{"compound": "ScFePt₂", "space_group": "C2/m, monoclinic", "method": "hybrid DFT (HSE06)", "net spin moment [μB per atom]": 0.8}
{"compound": "NaIrF₆", "space_group": "R3̄m, rhombohedral", "method": "hybrid DFT (HSE06)", "net spin moment [μB per atom]": 0.2}
{"compound": "NbCoNiSi2", "space_group": "F222", "method": "rMS-RPBEl", "net spin moment [μB per atom]": 0.2}
{"compound": "Y2Co2In", "space_group": "Immm", "method": "HISS", "remark": "doubtful: the cell isn't fully relaxed", "net spin moment [μB per atom]": 0.6}